Computed values

Ba2Ir2S5 (space group #29)
functional: r2SCAN
theoretical density: 6.60 g/cm^3
formation energy with respect to competing phases: 61 meV per atom
E_coh: 4.99 eV/atom

Ni2GeTe5 (space group #6)
functional: r2SCAN+rVV10
formation enthalpy: -0.17 eV/atom

YCrSbO6 (space group #9)
functional: r2SCAN+U
G: 75 GPa
Young's modulus (Y): 196 GPa

TaNb4Fe4As4 (space group #87), double counting: fixed, bands: pbesol, kelvin: 600
functional: PBEsol+DMFT at 600 K with a fixed double counting, paramagnetic
DMFT-calculated electronic gap of the paramagnet: 0.0 eV
effective mass enhancement from dynamical mean-field theory: 1.99
Sommerfeld parameter γ per f.u. in dynamical mean-field theory (DMFT): 83.1 mJ/(mol K²)
largest persistent on-site moment along one axis in the paramagnetic DMFT solution: 0.99 μ_B
largest unscreened (instantaneous) local moment along one axis within DMFT: 2.02 μ_B

PtWSe4 (space group #132)
functional: r2SCAN+rVV10
formation enthalpy: -0.27 eV/atom

NiGeWO6 (space group #60)
functional: r2SCAN+U
remark: the magnetic order is undecided
net magnetic moment μ: 0.22 μB/atom

(100) Cr2Se2S surface (space group #60)
functional: r2SCAN+rVV10
E_vac − E_VBM: 5.10 eV

Pt3CuSnGe3 (space group #6)
functional: r2SCAN+rVV10
mean atomic volume: 16.8 Å³ per atom